Simulation summary

When Zr<sub>5</sub>Pb<sub>3</sub>Sn intermetallic (P6<sub>3</sub>/mcm) (DFT-r2SCAN optimised crystal structure) is calculated with DFT (PBEsol), the ballistic conductance per area (across the (0001) plane) is 0.423 ×10¹⁵ S/m², the ballistic conductance per area (across the (10-10) plane) is 0.232 ×10¹⁵ S/m², the ballistic conductance per area (across the (11-20) plane) is 0.234 ×10¹⁵ S/m² and the ballistic conductance per area (across the (10-11) plane) is 0.377 ×10¹⁵ S/m².

When InEt3 adsorbed on α-cristobalite SiO2(101) with 4.9 single silanols per nm² (not dissociated, surface concentration 0.61E14 cm-2) is calculated with ωB97M-V//r2SCAN+rVV10 (remark: the same calculation in r2SCAN+rVV10 missed its lab check), the adsorption energy (negative if bound) is -1.04 eV.

When dissociation of adsorbed BH<sub>2</sub>OC(CF<sub>3</sub>)(CHC(CF<sub>3</sub>)(O)) into adsorbed BHOC(CF<sub>3</sub>)(CHC(CF<sub>3</sub>)(O)) and an adsorbed H atom on the (211) surface of Ir is calculated with harmonic transition-state theory on optB88-vdW//rev-vdW-DF2 (remark: the same calculation in rev-vdW-DF2 missed its lab check on barriers; a bond is so stretched that an adsorbate may be little more than its pieces; the barrier may be far too high, as the path may not begin at the reactant's lowest pose), the log10 of the forward rate constant in s⁻¹ (200 °C) is 8.6, the log10 of the forward rate constant in s⁻¹ (300 °C) is 9.4 and the log10 of the forward rate constant in s⁻¹ (400 °C) is 9.9.

When the gas-phase dissociative ionization e⁻ + Zr(OEt)4 → Zr(OEt)3⁺ + OEt + 2 e⁻ is calculated with ωB97M-V//ωB97X-D3(BJ) (remark: not checked against measurements; a structure keeps a stray imaginary mode), the thermochemical threshold energy at 0 K is 10.55 eV.

When aluminum impurity at the CSL Σ9 (221)[1-10] symmetric tilt boundary in fcc rhodium (Rh-site substitution at the site of greatest compression, GB area per solute 0.87 nm²) is calculated with DFT (r2SCAN) (remark: this method missed its lab check), the segregation energy from a substitutional site in bulk Rh (negative if bound) is 0.01 eV.

We ran r2SCAN-D4/SMD//B3LYP-D4 with 12 explicit outer waters on the complexation equilibrium [YF(H<sub>2</sub>O)<sub>7</sub>]²⁺ + F⁻ ⇌ [YF<sub>2</sub>(H<sub>2</sub>O)<sub>6</sub>]⁺ + H<sub>2</sub>O in water (remark: the same calculation in ωB97M-V/SMD missed its lab check; the method's mean absolute error on like measurements is 1.9 log units) and found that its log10 of the binding constant at 25 °C is 2.7.

When PdBi (P21/c) (r2SCAN structure, axes a < c < b) is calculated with HSE06 + Boltzmann transport with a constant relaxation time (remark: the same calculation in r2SCAN missed its lab check on Hall coefficients for a constant mean free path), the ordinary weak-field Hall coefficient at 295 K (negative if electron-like) (averaged over directions) is 0.875 ×10⁻¹⁰ m³/C.

When dissociative ionization of gaseous HfF<sub>2</sub>(NH<sub>3</sub>) to HfF<sub>2</sub>⁺ + NH<sub>3</sub> + 2e⁻ by electron impact is calculated with B2GP-PLYP-D3(BJ)//ωB97X-D3(BJ) (remark: not checked against measurements; the spin-orbit correction may lower a closed shell slightly too much), the thermochemical threshold energy at 0 K is 8.60 eV.

We ran transition-state theory on rev-vdW-DF2//r2SCAN+rVV10 on MoO2Cl2 adsorbed on a full inhibitor layer of pivalic acid (bound by tBuCOOH → C5H9O2* + ½ H2; 3.9 per nm²) on clean (100) surface of TiN (simulation cell cross-section 1.78 nm²) (remark: not checked against measurements; the adsorbed precursor is ionized, so this holds only at about one per cell; the reference layer relaxed to a lower form; with estimated vibrations) and found that its log10 of the rate constant of molecular desorption in s⁻¹ (250 °C) is 12.7.

We ran DFT (PBEsol) on Zn-Ti co-doped wurtzite AlN with 16.7% Zn and 16.7% Ti on the cation sites (σ = 0, Al<sub>32</sub>Zn<sub>8</sub>Ti<sub>8</sub>N<sub>48</sub> SQS (one configuration), homogeneous P reversal, wurtzite → h-BN-like → inverted wurtzite) (remark: not checked against measurements) and found that its switching barrier is 124.2 meV per formula unit, its energy of the reversed state relative to the start, with the dopants left in place is -2.3 meV per formula unit and its spontaneous polarization (half the charge switched along c) is 128.0 μC/cm².

When PhSH adsorbed on bare θ-TaN(0001), ending in Ta (not dissociated, surface concentration 1.12E14 cm-2) is calculated with r2SCAN+rVV10 (remark: this method missed its lab check; the surface is metastable, as it has a lower form; at best metastable, as a reacted form is lower in r2SCAN+rVV10), the adsorption energy (negative if bound) is -5.06 eV.

When the transition state of the gas-phase protolysis Ni(tmeda)Cl2 + HI → Ni(tmeda)ClI + HCl (triplet path; tmeda: tetramethylethylenediamine) is calculated with ωB97X-D3(BJ), the magnitude of the imaginary frequency is 283 cm-1, the total Hirshfeld charge on the first reactant's atoms is 0.09 e and the net spin population on the first reactant's atoms is 1.93.

We ran LAK on r2SCAN geometries on an O atom (bonded to 1 In and 2 Ga at 1.89 to 2.07 Å) in amorphous In-Ga oxide (In:Ga = 1:2) (defect-free, quenched sample 2) (remark: such values missed their lab check; a learned potential made the glass) and found that its quadrupole coupling C_Q of ¹⁷O is 5.27 MHz.

When the reaction C2H3O2* → CH3* + CO2 at a full inhibitor layer of acetic acid (bound by AcOH → C2H3O2* + ½ H2; 6.7 per nm²) on Cu (111), bare (simulation cell cross-section 1.48 nm²) is calculated with optB88-vdW//r2SCAN+rVV10 (remark: r2SCAN+rVV10 missed its lab check on layers' densities and losses), the reaction energy (to the separated products) is 1.06 eV.

We ran DFT (PBEsol) on interstitial Ca (Ca<sub>i</sub>) diffusion in monoclinic zirconium oxide (path: the lowest for long-range travel within one plane, charge +2) (remark: not checked against measurements) and found that its migration barrier is 2.02 eV.

When an N atom (in C11H24N3Zr; bonded to H, 2 C and Zr; donating an H bond to O) of reacted ZrCp(NMe2)3 (turned into C11H24N3Zr (with H from the slab, on Ga and O)) on amorphous InGaZnO4 with 6.9 OH per nm² (coverage 0.86 per nm²) is calculated with PBEsol ΔSCF on r2SCAN+rVV10 geometries (remark: not checked against measurements; one small patch, and a learned potential made the glass; the surface is metastable, as it has a lower form; other products may be lower), the core-level N 1s binding-energy shift (relative to N bonded to 2 C and Zr in gaseous ZrCp(NMe2)3) is 1.84 eV.

We ran r2SCAN+rVV10 on layer-ordered wurtzite AlN with Sc on 25% of cation sites, all in every second (0001) cation layer (zero stress, Al<sub>36</sub>Sc<sub>12</sub>N<sub>48</sub> supercell, homogeneous polarization switching via the layered hexagonal phase) and found that its volume per cation site (at the transition state) is 21.45 Å³, its c/a ratio (at the transition state) is 1.288 and its calculated band gap (at the transition state) is 2.81 eV.

When a single Mo adatom on Ta(110) with Si in a quarter of its top layer is calculated with r2SCAN+rVV10 (remark: not checked against measurements; the added element's arrangement is assumed), the hopping diffusion barrier in the easiest direction is 1.802 eV.

When the decomposition of surface-bound Ta(CH<sub>3</sub>O)<sub>2</sub> to surface-bound Ta(CH<sub>3</sub>O) and CH<sub>3</sub>O on aluminum-terminated Al<sub>3</sub>Ta(110) is calculated with optB88-vdW//rev-vdW-DF2 (remark: this method puts whole depositions too far uphill), the reaction energy (each species adsorbed separately) is 0.24 eV.

When the reaction [C4H10O3P]H* + HfCl4 → [C4H10O3P]HfCl3* + HCl at a full inhibitor layer of butylphosphonic acid (bound by BuPO3H2 + OH* → PC4H10O3* + H2O; 3.3 per nm²) on a-HfO<sub>2</sub> (6.7 OH/nm²) (surface cell area 1.19 nm², p = 10 Pa) is calculated with transition-state theory on HSE06-D3(BJ)//r2SCAN+rVV10 (remark: not checked against measurements; an unconfirmed saddle; one patch of a glass that a learned potential made; the separated products may be too high; with estimated vibrations), the log10 of the net rate per site in s⁻¹, ignoring competing reactions (150 °C) is 4.2, the log10 of the net rate per site in s⁻¹, ignoring competing reactions (250 °C) is 4.1 and the log10 of the net rate per site in s⁻¹, ignoring competing reactions (350 °C) is 4.1.

We ran a collision-limit estimate on ωB97M(2)//PBE0-D3(BJ) on the gas-phase reaction GaPhCl2 → GaCl2 + Ph (remark: not checked against measurements) and found that its log10 of an upper bound on the high-pressure rate constant in s⁻¹ (200 °C) is -21.0, its log10 of an upper bound on the high-pressure rate constant in s⁻¹ (300 °C) is -13.9 and its log10 of an upper bound on the high-pressure rate constant in s⁻¹ (400 °C) is -8.9.

When gaseous MoEtCl4 (name: tetrachloro(ethyl)molybdenum) is calculated with r2SCAN-D4//ωB97X-D3(BJ) (remark: not checked against measurements), the vertical ionization energy is 8.37 eV, the adiabatic ionization energy (the cation is rearranged) is 7.90 eV, the vertical electron affinity is 2.89 eV, the adiabatic electron affinity is 3.40 eV and the anion vertical detachment energy is 3.46 eV.

When the aqueous cleavage of the Si-O bond of SiF2-O in the ring SiF2O(SiH2O)3 (a cluster model of SiO2) by water (associative mechanism, in pure water, 3 extra water molecules treated explicitly) is calculated with ωB97M-V/C-PCM//B3LYP-D4 (remark: this method missed its lab check), the Gibbs energy barrier at 25 °C (largest rise from the reactants or any minimum reached first) is 55.7 kJ/mol and the log10 of the Eyring rate per bond in s⁻¹ (25 °C, in pure water) is 3.0.

We ran HSE06-D3(BJ)//r2SCAN+rVV10 on the etch step (*Si)GeCl3 + Cl(g) → *Si• + GeCl4(g) (Cl• breaking the last Ge-Si back bond, from the Ge side) on Si(111) with every top Si atom bearing a single H (1.15 nm^2 surface supercell) (remark: this method missed its lab check on barriers; semilocal DFT tends to lower or remove radicals' barriers; the saddle covers only a later part of the step; without the halogen atom's spin-orbit coupling) and found that its transition-state energy (relative to the separated reactants) is -0.45 eV.